{"formula": "La2Ag4InGa3", "sg": "P-4m2, no. 115", "xc": "r2SCAN", "resistivity × MFP, worst axis [×10⁻¹⁶ Ω m²]": 17.3}
{"formula": "Y4Mg3Fe", "sg": "P4/mmm", "xc": "r2SCAN", "real part of the dielectric constant at a wavelength of 633 nm": -1.5, "imaginary part of the relative permittivity at 633 nm": 14}
{"formula": "Pb(HF2)2", "sg": "Fddd, no. 70", "xc": "r2SCAN", "per-atom electron population of the occupied Pb(6s) states": 1.9, "lead 6s band centre (filled states only, valence band top at zero) [eV]": -4.03, "per-atom electron population of the occupied Pb(6p) states": 0.6, "lead 6p band centre (filled states only, valence band top at zero) [eV]": -3.50, "per-atom electron population of the occupied H(1s) states": 0.3, "hydrogen 1s band centre (filled states only, valence band top at zero) [eV]": -6.61}
{"formula": "C12H11FO4S", "sg": "P-1, no. 2", "xc": "r2SCAN+rVV10", "E_hull [meV per atom]": 271, "cohesive energy E_c [eV per atom]": 4.92, "density [g cm⁻³]": 1.51}
{"formula": "HfZrAu4", "sg": "P4/mmm", "xc": "r2SCAN", "mean ε2 over 800–2500 nm (interband only, no Drude term)": 24}
{"formula": "GdGa2", "sg": "P6/mmm, no. 191", "xc": "r2SCAN", "max. atomic-sphere spin moment m_s [μB]": 7.17}
{"formula": "C2H5LiS", "sg": "P21/c", "xc": "r2SCAN+rVV10", "mean Bader effective charge Q_B of Li [e]": 0.87, "mean Bader effective charge Q_B of C [e]": -0.37, "mean Bader effective charge Q_B of H [e]": 0.01, "mean Bader effective charge Q_B of S [e]": -0.21}
{"formula": "CoNi8", "sg": "I4/mmm, no. 139", "xc": "r2SCAN", "Co magnetic moment [μB]": 2.08}